According to r2SCAN molecular dynamics, the recoil ejection of Cl from the surface of rearranged form of amorphous InGaZnO4 with OH, then modified (added HCl: 1.7 per nm²) (kick along the outward normal to the Cl atom, which has 1 Cl-Ga bond to the surface and is outermost, 1.16 nm² cell at 0 K, one trajectory after a recoil of 5.369 eV) (remark: a learned potential made the glass) has an instantaneous Ek of Cl in the surface-normal direction at 10.3 fs of 4.57 eV, an instantaneous Ek of Cl in the surface-normal direction at 20.8 fs of 3.44 eV, an instantaneous Ek of Cl in the surface-normal direction at 32.8 fs of 2.47 eV, an instantaneous Ek of Cl in the surface-normal direction at 47.8 fs of 1.68 eV, an instantaneous Ek of Cl in the surface-normal direction at 65.8 fs of 1.20 eV and an instantaneous Ek of Cl in the surface-normal direction at 86.8 fs of 0.92 eV.